Computed values

Ti<sub>5</sub>Ge (Cmmm) / r2SCAN / density of states within about 0.2 eV of the Fermi level 0.939 states/eV per atom
TiNb<sub>2</sub>Mo<sub>3</sub>(110) (P4/mmm), 9.0 Å film / BEEF-vdW / density of states within about 0.2 eV of the Fermi level 1.075 states/eV per atom
ScMoO<sub>2</sub>(11-20) (R-3m), 9.1 Å film / vdW-DF-cx (remark: doubtful: a missing or small moment may come from starting with too little spin, or none) / density of states within about 0.2 eV of the Fermi level 0.571 states/eV per atom
EuCuGa<sub>3</sub>(100) (I4mm), 8.4 Å film / r2SCAN (remark: not the ground state; doubtful) / density of states within about 0.2 eV of the Fermi level 0.744 states/eV per atom / spin polarisation near the Fermi level 44.83 %
Ba<sub>3</sub>CuIn(110) (C2/m), 8.4 Å film / r2SCAN / density of states within about 0.2 eV of the Fermi level 0.997 states/eV per atom
Zr<sub>2</sub>MoSi<sub>6</sub>(001) (C222), 13.4 Å film / HSE06 / density of states within about 0.2 eV of the Fermi level 0.285 states/eV per atom
Pd<sub>3</sub>AuZn(001) (C2/c), 9.0 Å film / PBEsol / density of states within about 0.2 eV of the Fermi level 0.576 states/eV per atom
ScSeS (C2/m) / LDA / density of states within about 0.2 eV of the Fermi level 0.075 states/eV per atom
CaRhZn (Pnma), (010) surface, 6.6 Å film / PBEsol / density of states within about 0.2 eV of the Fermi level 0.483 states/eV per atom
ZrRuPdGa (I-4m2) / r2SCAN+D3(BJ)-ATM / density of states within about 0.2 eV of the Fermi level 0.279 states/eV per atom / mean Fermi velocity 6.733 10⁵ m/s
CrB-type ZrSi(100), 7.5 Å film / AM05 / density of states within about 0.2 eV of the Fermi level 0.727 states/eV per atom
TiRu<sub>2</sub>Ni<sub>3</sub>Al<sub>4</sub>(110) (P4mm), 8.4 Å film / HSE12s (remark: doubtful) / density of states within about 0.2 eV of the Fermi level 0.311 states/eV per atom
Hf6ZrTi2 (P6/mmm), (10-10) surface, 12.6 Å film / HSE06 / density of states within about 0.2 eV of the Fermi level 0.710 states/eV per atom
HfZrCoAs (P2<sub>1</sub>/m) / HSE06 / density of states within about 0.2 eV of the Fermi level 0.475 states/eV per atom
D022 VAl<sub>3</sub>(100), 5.6 Å film / LDA / density of states within about 0.2 eV of the Fermi level 0.698 states/eV per atom / spin polarisation near the Fermi level -12.81 % / largest spin moment on one atom 0.557 μB
ZrTiAg(100) (I4mm), 9.3 Å film / HSE12+SOC / density of states within about 0.2 eV of the Fermi level 0.486 states/eV per atom
TaRu<sub>3</sub>Si<sub>2</sub>(101) (P4/mmm), 11.1 Å film / EV93 / density of states within about 0.2 eV of the Fermi level 0.506 states/eV per atom
TiAg<sub>2</sub>Al (P4/mmm) / r2SCAN+rVV10 / density of states within about 0.2 eV of the Fermi level 0.479 states/eV per atom / mean Fermi velocity 6.167 10⁵ m/s / spin polarisation near the Fermi level 10.13 % / largest spin moment on one atom 1.056 μB
MgLaPd<sub>2</sub>Ge<sub>2</sub>, (10-10)-oriented film, about 8 Å thick (on the ordered crystal's own axes), with Ag for the outermost Pd / HSE06 (remark: doubtful) / density of states within about 0.2 eV of the Fermi level 0.513 states/eV per atom
CrTiHfN<sub>3</sub>(11-20) (P3m1), 4.6 Å film / r2SCAN (remark: not the ground state) / density of states within about 0.2 eV of the Fermi level 0.368 states/eV per atom / spin polarisation near the Fermi level 29.79 % / largest spin moment on one atom 3.363 μB
SrIn<sub>2</sub>Bi (Pmmn) / LDA / density of states within about 0.2 eV of the Fermi level 0.349 states/eV per atom
CeRuSn (C2/m) / MGGAC (remark: doubtful: the average over energy may be far from the value at the Fermi level itself, and can even change the other way) / density of states within about 0.2 eV of the Fermi level 0.862 states/eV per atom
LaGa<sub>3</sub>(001) (C2/m), 20.8 Å film / r2SCAN / density of states within about 0.2 eV of the Fermi level 0.273 states/eV per atom
ZrCoNiSn(110) (F-43m), 4.4 Å film / LDA / density of states within about 0.2 eV of the Fermi level 1.144 states/eV per atom